With BEEF-vdW on rescaled rev-vdW-DF2 geometries, we obtain for the Si-terminated TaSi2(10-12) surface with one Si atom at 4.2 Å depth replaced by Sb (remark: the same calculation in rev-vdW-DF2 missed its lab check on pure metals) a substitutional incorporation energy (Sb source: gaseous SbH3 minus 3/2 H2, Si sink: crystalline Si) of 0.46 eV.
With rev-vdW-DF2, we obtain for atomic Mo adsorbed on Mo(110) a net charge of the adsorbed species by Bader analysis of -0.10 e, an adsorbate-induced work function change, one adsorbate per 1.12 nm² of -0.34 eV and a top harmonic vibrational frequency of the adsorbed species of 233 cm-1.
Calculations on Si-site Cr in 4H-SiC (4H crystal at 300 K, h site of the Si sublattice, uncharged defects, spin 2S = 2, n_def = 1×10²⁰ cm⁻³, RTA solution) with HSE06 (partly with r²SCAN force constants) + T-matrix and Boltzmann transport (remark: the same calculation in r2SCAN missed its lab check; leaves out scattering by the defect's spin or reorientation; from a small supercell, whose images affect the defect strongly) yield a frequency up to which the spectral thermal conductivity integrates to 50% of κ_lat of 3.4 THz and a phonon mean free path (MFP) at which cumulative κ reaches 50% of the total of 1300 nm.
Calculations on CH3C(O)CHC(CH2)O* dissociation to CH2C(O)CHC(CH2)O* + H* at the (111) surface of platinum with r²SCAN+rVV10//rev-vdW-DF2 (remark: the same calculation in rev-vdW-DF2 missed its lab check) yield a forward activation barrier from the adsorbed reactant of 0.74 eV.
With DFT-r2SCAN, we obtain for hcp Ru (10-11)[1-210] symmetric tilt grain boundary containing W (solute swapped for a Ru atom 1.9 Å from the plane of the boundary, one per 0.66 nm² of boundary area) (remark: this method missed its lab check) an impurity segregation energy with respect to the substitutional position in bulk Ru (negative = attractive) of -0.02 eV.
With RPBE at r²SCAN's lattice, we obtain for interstitial C next to interstitial F in diamond cubic Si in Fd-3m (charge 0, Cs symmetry, local vibrational mode: the highest of 3) an ω_harm (64-site cell, 1 k-point) of 882 cm-1.
Calculations on HF-mediated Si–N bond cleavage in the Si(NH2)2(OH)-N(SiH3)2 cluster model of SiN_x in water (extra explicit waters: 3, etchant: 1 M, mechanism: associative) with ωB97M-V/C-PCM//B3LYP-D4 (remark: this method missed its lab check; probably overstates the barrier, as another protonated group would leave first; another path, with a much lower barrier, may be taken instead; ωB97M-V's Si-N barriers are far below those from measured etch rates) yield a ΔG‡(25 °C, largest rise from reactants or any earlier minimum) of 74.7 kJ/mol and a log10(k_Eyring/s⁻¹) per bond at 25 °C with 1 mol/L etchant of -0.3.
Calculations on CH3N(CH2)CH2 adsorbed on Ni(111) with optB88-vdW//rev-vdW-DF2 (remark: the same calculation in rev-vdW-DF2 missed its lab check) yield a formation energy relative to CH4(g), NH3(g) and H2(g) of 2.54 eV.